r2SCAN+rVV10 predicts that YLa₄P₅ (I4/m) has a solar absorptance at zero transmittance of 66 %, a T_lum (film thickness 10 nm) of 47 %, a hyperbolic spectral bandwidth Δ(ħω) of 0.00 eV and an average interband ε₂ between 800 and 2500 nm of 9.3.
r2SCAN+rVV10 predicts that SnBiAgTe₃ (P2₁/m) has a nearest-neighbour bond length d(Ag–Te) of 2.81 Å, a nearest-neighbour bond length d(Bi–Te) of 3.02 Å and a nearest-neighbour bond length d(Sn–Te) of 3.14 Å.
r2SCAN meta-GGA predicts that AuNa₂KO₂ (Pnnm) has an occupation n_3p per K atom of 6.0, a DOS-weighted average of E − E_VBM over occupied K 3p states of -13.19 eV, an occupation n_5d per Au atom of 9.4, a DOS-weighted average of E − E_VBM over occupied Au 5d states of -3.20 eV, an occupation n_2p per O atom of 5.2 and a DOS-weighted average of E − E_VBM over occupied O 2p states of -1.76 eV.
r2SCAN+U+rVV10 predicts that CoKI₃ (P6₃/mmc) has a total magnetic moment per atom of 0.0 μB per atom.
r2SCAN+U+rVV10 predicts that NiHg₂Cs₂Br₈ (P-1) has a mean Bader atomic volume of cesium of 36.0 Å³, a mean Bader atomic volume of mercury of 24.9 Å³, a mean Bader atomic volume of nickel of 13.9 Å³ and a mean Bader atomic volume of bromine of 37.1 Å³.
r2SCAN+U shifted to the HSE06 gap gives SnCrMgLaO₆ (Pc) a n∞ of 2.02, an ε∞ of 4.08, an index of refraction at 589 nm of 2.06, a long-wavelength refractive-index anisotropy of 0.018, a birefringence at a wavelength of 589 nm of 0.017 and an Abbe number of 37.
r2SCAN meta-GGA gives Al₂PtPdZr₂ (P-6m2) a C11 of 266 GPa, a C12 of 118 GPa, a C13 of 109 GPa, a C33 of 148 GPa and a C44 of 35.2 GPa.
r2SCAN+rVV10 predicts that NbTe₃ (P2₁/m) has a nearest-neighbour bond length d(Nb–Te) of 2.85 Å.